Q: What does PBEsol give for cesium lead chloride in Pnma?
A: The total-energy difference E − E_Pm3̄m is -9.70 meV/atom.

Task: estimate the LDA (VWN) result for Fe₅Mn₃ in Cmm2 (at 12 GPa).
Answer: DOS near E_F (about ±0.2 eV) 1.413 states/eV per atom, spin polarization P close to the Fermi level 30.93 % and highest spin magnetic moment among all atomic sites 2.023 μB

Experimentally, unstrained Si (diamond, Fd-3m) has a highest zone-centre phonon of 15.56 THz, or 519 cm⁻¹ (Raman spectroscopy).
Task: estimate the GFN1-xTB (tight binding) result for Si in C2/m (+1.6% biaxial strain in the (001) plane) (remark: without LO-TO splitting).
Answer: ω_max(Γ) 457 cm-1

Task: estimate the PBE result for HoMnB4 in Pbam.
Answer: average volume per atom 9 Å³ per atom

Task: estimate the r2SCAN result for NaLiTi4O6 in P-3m1.
Answer: DOS near E_F (about ±0.4 eV) 0.334 states/eV per atom

Q: What does SevenNet-l3i5 (machine-learned potential) give for Al₃As₃GaIn₂Sb₃ in Cm?
A: The K_0 is 51 GPa.

Task: estimate the PBEsol result for a sheet of Sb2Se2Te.
Answer: CBM effective mass 0.11 m0

Q: What does LDA give for NiZnSn2 in P-3m1 (-3% biaxial strain in the (0001) plane)?
A: The lowest zone-center optical phonon frequency (negative if imaginary) is 149.3 cm-1.

Q: What does PBEsol give for GST in Cm (+3% biaxial strain in the (001) plane) (remark: doubtful)?
A: The E_strained − E_unstrained is 15.52 meV/atom.

Q: What does r2SCAN give for ZrCo6Ge3Si3 in P-6m2 (at 6 GPa)?
A: The average volume per atom is 12 Å³ per atom.

Task: estimate the SevenNet-0+D3(BJ) (machine-learned potential) result for MgO₂Zn in Pmn2₁.
Answer: average volume per atom 12 Å³ per atom

Task: estimate the SCAN result for Al₄Co₂Ti in Cm (-2.25% uniaxial strain along [001]).
Answer: DOS near E_F (about ±0.2 eV) 0.564 states/eV per atom